{"compound": "CaGeN2", "space_group": "I-42d", "method": "a calculation of effective masses (r2SCAN on HSE06's structure, without spin-orbit coupling)", "m_h* along the lightest direction [m_e]": 0.51, "maximum eigenvalue of the hole effective-mass tensor [m_e]": 2.16, "VB1–VB2 splitting at the VBM [eV]": 0.67, "minimum energy separation to the next conduction band for states near the CBM [eV]": 1.18, "minimum splitting between the top two valence bands near the VBM [eV]": 0.57}
{"compound": "rhombohedral CaSrS2", "space_group": "R-3m", "method": "a calculation of effective masses (r2SCAN on HSE06's structure, without spin-orbit coupling)", "m_h* along the lightest direction [m_e]": 0.93, "maximum eigenvalue of the hole effective-mass tensor [m_e]": 0.93, "VB1–VB2 splitting at the VBM [eV]": 0.02, "minimum same-k energy spacing from the lowest conduction band to the next near the conduction band minimum in r²SCAN [eV]": 2.72, "minimum splitting between the top two valence bands near the VBM [eV]": 0.00}
{"compound": "thortveitite-type Mg2As2O7", "space_group": "C2/m", "method": "a calculation of effective masses (r2SCAN on HSE06's structure, without spin-orbit coupling)", "m_h* along the lightest direction [m_e]": 1.18, "maximum eigenvalue of the hole effective-mass tensor [m_e]": 4.56, "VB1–VB2 splitting at the VBM [eV]": 0.39, "minimum energy separation to the next conduction band for states near the CBM [eV]": 3.43, "minimum splitting between the top two valence bands near the VBM [eV]": 0.10}
{"compound": "orthorhombic Al4CO4", "space_group": "Cmc21", "method": "a calculation of effective masses (r2SCAN on HSE06's structure, without spin-orbit coupling)", "m_h* along the lightest direction [m_e]": 5.62, "maximum eigenvalue of the hole effective-mass tensor [m_e]": 17.43, "VB1–VB2 splitting at the VBM [eV]": 0.00, "minimum same-k energy spacing from the lowest conduction band to the next near the conduction band minimum in r²SCAN [eV]": 1.64, "minimum splitting between the top two valence bands near the VBM [eV]": 0.00, "energy separation between the CBM and the opposite-spin conduction band edge [eV]": 0.00}
{"compound": "BaCu2O2", "space_group": "Fmmm", "method": "a calculation of effective masses (r2SCAN on HSE06's structure, without spin-orbit coupling)", "m_h* along the lightest direction [m_e]": 0.301, "maximum eigenvalue of the hole effective-mass tensor [m_e]": 3.70, "VB1–VB2 splitting at the VBM [eV]": 1.05}
{"compound": "thenardite-type Cd2SiO4", "method": "a calculation of effective masses (r2SCAN on HSE06's structure, without spin-orbit coupling)", "m_h* along the lightest direction [m_e]": 3.13, "maximum eigenvalue of the hole effective-mass tensor [m_e]": 4.37, "VB1–VB2 splitting at the VBM [eV]": 0.11, "minimum energy separation to the next conduction band for states near the CBM [eV]": 3.61, "minimum splitting between the top two valence bands near the VBM [eV]": 0.00}
{"compound": "hexagonal CuYTe2", "space_group": "P63mc", "method": "a calculation of effective masses (r2SCAN on HSE06+D3's structure, without spin-orbit coupling)", "m_h* along the lightest direction [m_e]": 0.28, "maximum eigenvalue of the hole effective-mass tensor [m_e]": 0.71, "VB1–VB2 splitting at the VBM [eV]": 0.02, "minimum energy separation to the next conduction band for states near the CBM [eV]": 0.06, "minimum splitting between the top two valence bands near the VBM [eV]": 0.00, "larger of mean m_e* and mean m_h* at the r²SCAN level [m_e]": 0.55}
{"compound": "PbWO4", "space_group": "P2/c", "method": "a calculation of effective masses (r2SCAN on HSE06's structure, without spin-orbit coupling)", "m_h* along the lightest direction [m_e]": 0.42, "maximum eigenvalue of the hole effective-mass tensor [m_e]": 2.31, "VB1–VB2 splitting at the VBM [eV]": 1.29, "minimum energy separation to the next conduction band for states near the CBM [eV]": 0.36, "minimum splitting between the top two valence bands near the VBM [eV]": 1.12}
{"compound": "ZnSnGeO5", "space_group": "C2/c", "method": "a calculation of effective masses (r2SCAN on HSE06's structure, without spin-orbit coupling)", "m_h* along the lightest direction [m_e]": 1.88, "maximum eigenvalue of the hole effective-mass tensor [m_e]": 4.18, "VB1–VB2 splitting at the VBM [eV]": 0.31, "minimum energy separation to the next conduction band for states near the CBM [eV]": 3.63, "minimum splitting between the top two valence bands near the VBM [eV]": 0.09}
{"compound": "monoclinic CuSi2P3", "space_group": "Cc", "method": "a calculation of effective masses (r2SCAN on HSE06's structure, without spin-orbit coupling)", "m_h* along the lightest direction [m_e]": 0.28, "maximum eigenvalue of the hole effective-mass tensor [m_e]": 6.82, "VB1–VB2 splitting at the VBM [eV]": 0.88, "minimum energy separation to the next conduction band for states near the CBM [eV]": 0.69, "minimum splitting between the top two valence bands near the VBM [eV]": 0.23, "larger of mean m_e* and mean m_h* at the r²SCAN level [m_e]": 0.60}
{"compound": "kyawthuite (BiSbO4)", "space_group": "C2/c", "method": "a calculation of effective masses (r2SCAN on HSE06's structure, without spin-orbit coupling)", "m_h* along the lightest direction [m_e]": 0.96, "maximum eigenvalue of the hole effective-mass tensor [m_e]": 16.61, "VB1–VB2 splitting at the VBM [eV]": 0.21, "minimum energy separation to the next conduction band for states near the CBM [eV]": 0.61, "minimum splitting between the top two valence bands near the VBM [eV]": 0.10}
{"compound": "trigonal Zn2SrAs2", "space_group": "P-3m1", "method": "a calculation of effective masses (r2SCAN on HSE06's structure, without spin-orbit coupling)", "m_h* along the lightest direction [m_e]": 0.28, "maximum eigenvalue of the hole effective-mass tensor [m_e]": 0.63, "VB1–VB2 splitting at the VBM [eV]": 0.00, "minimum energy separation to the next conduction band for states near the CBM [eV]": 0.56, "minimum splitting between the top two valence bands near the VBM [eV]": 0.00, "larger of mean m_e* and mean m_h* at the r²SCAN level [m_e]": 0.34}
{"compound": "orthorhombic GaInO3", "space_group": "Pna21", "method": "a calculation of effective masses (r2SCAN on HSE06's structure, without spin-orbit coupling)", "m_h* along the lightest direction [m_e]": 11.95, "maximum eigenvalue of the hole effective-mass tensor [m_e]": 29.7, "VB1–VB2 splitting at the VBM [eV]": 0.02, "minimum energy separation to the next conduction band for states near the CBM [eV]": 2.40, "minimum splitting between the top two valence bands near the VBM [eV]": 0.00, "energy separation between the CBM and the opposite-spin conduction band edge [eV]": 0.00}
{"compound": "monoclinic TaBiSrBaO6", "space_group": "Pc", "method": "a calculation of effective masses (r2SCAN on HSE06's structure, without spin-orbit coupling)", "m_h* along the lightest direction [m_e]": 0.52, "maximum eigenvalue of the hole effective-mass tensor [m_e]": 1.07, "VB1–VB2 splitting at the VBM [eV]": 0.08, "minimum energy separation to the next conduction band for states near the CBM [eV]": 0.21, "minimum splitting between the top two valence bands near the VBM [eV]": 0.00, "energy separation between the CBM and the opposite-spin conduction band edge [eV]": 0.00}
{"compound": "Ba2HfO4", "space_group": "I4/mmm", "method": "a calculation of effective masses (r2SCAN on HSE06's structure, without spin-orbit coupling)", "m_h* along the lightest direction [m_e]": 0.93, "maximum eigenvalue of the hole effective-mass tensor [m_e]": 3.40, "VB1–VB2 splitting at the VBM [eV]": 0.52, "minimum energy separation to the next conduction band for states near the CBM [eV]": 0.14, "minimum splitting between the top two valence bands near the VBM [eV]": 0.24}
{"compound": "triclinic CdCuSi3As5", "space_group": "P1", "method": "a calculation of effective masses (r2SCAN on HSE06's structure, without spin-orbit coupling)", "m_h* along the lightest direction [m_e]": 0.15, "maximum eigenvalue of the hole effective-mass tensor [m_e]": 1.86, "VB1–VB2 splitting at the VBM [eV]": 0.23, "minimum energy separation to the next conduction band for states near the CBM [eV]": 0.76, "minimum splitting between the top two valence bands near the VBM [eV]": 0.16, "larger of mean m_e* and mean m_h* at the r²SCAN level [m_e]": 0.33}
{"compound": "Li2SnO3", "space_group": "C2/c", "method": "a calculation of effective masses (r2SCAN on HSE06's structure, without spin-orbit coupling)", "m_h* along the lightest direction [m_e]": 1.28, "maximum eigenvalue of the hole effective-mass tensor [m_e]": 10.62, "VB1–VB2 splitting at the VBM [eV]": 0.25, "minimum energy separation to the next conduction band for states near the CBM [eV]": 3.86, "minimum splitting between the top two valence bands near the VBM [eV]": 0.09}
{"compound": "rhombohedral YGeSbO6", "space_group": "R3", "method": "a calculation of effective masses (r2SCAN on HSE06's structure, without spin-orbit coupling)", "m_h* along the lightest direction [m_e]": 3.87, "VB1–VB2 splitting at the VBM [eV]": 0.43, "minimum energy separation to the next conduction band for states near the CBM [eV]": 2.28, "minimum splitting between the top two valence bands near the VBM [eV]": 0.14}
{"compound": "orthorhombic CdSr2As2", "space_group": "Pmmn", "method": "a calculation of effective masses (r2SCAN on HSE06's structure, without spin-orbit coupling)", "m_h* along the lightest direction [m_e]": 0.11, "maximum eigenvalue of the hole effective-mass tensor [m_e]": 1.05, "VB1–VB2 splitting at the VBM [eV]": 0.36, "minimum energy separation to the next conduction band for states near the CBM [eV]": 0.23, "minimum splitting between the top two valence bands near the VBM [eV]": 0.29, "larger of mean m_e* and mean m_h* at the r²SCAN level [m_e]": 0.28}
{"compound": "MoO3-II", "space_group": "P21/m", "method": "r2SCAN+D4", "m_h* along the lightest direction [m_e]": 0.92, "VB1–VB2 splitting at the VBM [eV]": 0.00, "mean in-plane effective mass of electrons m_e* [m_e]": 0.72}
{"compound": "orthorhombic AuAgSe", "space_group": "Cmme", "method": "a calculation of effective masses (r2SCAN on HSE06's structure, without spin-orbit coupling)", "m_h* along the lightest direction [m_e]": 0.19, "maximum eigenvalue of the hole effective-mass tensor [m_e]": 1.11, "VB1–VB2 splitting at the VBM [eV]": 0.63, "minimum energy separation to the next conduction band for states near the CBM [eV]": 0.71, "minimum splitting between the top two valence bands near the VBM [eV]": 0.54, "larger of mean m_e* and mean m_h* at the r²SCAN level [m_e]": 0.39}
{"compound": "trigonal ZnMg2O3", "space_group": "P-3m1", "method": "a calculation of effective masses (r2SCAN on HSE06's structure, without spin-orbit coupling)", "m_h* along the lightest direction [m_e]": 2.14, "maximum eigenvalue of the hole effective-mass tensor [m_e]": 6.09, "VB1–VB2 splitting at the VBM [eV]": 0.00, "minimum energy separation to the next conduction band for states near the CBM [eV]": 3.25, "minimum splitting between the top two valence bands near the VBM [eV]": 0.00}
{"compound": "stannite-type ZnCu2SiTe4", "method": "a calculation of effective masses (r2SCAN on HSE06's structure, without spin-orbit coupling)", "m_h* along the lightest direction [m_e]": 0.449, "maximum eigenvalue of the hole effective-mass tensor [m_e]": 0.469, "VB1–VB2 splitting at the VBM [eV]": 0.00}
{"compound": "SrCdO2", "space_group": "R-3m", "method": "a calculation of effective masses (r2SCAN on HSE06's structure, without spin-orbit coupling)", "m_h* along the lightest direction [m_e]": 1.25, "maximum eigenvalue of the hole effective-mass tensor [m_e]": 1.52, "VB1–VB2 splitting at the VBM [eV]": 0.08, "minimum energy separation to the next conduction band for states near the CBM [eV]": 4.24, "minimum splitting between the top two valence bands near the VBM [eV]": 0.00}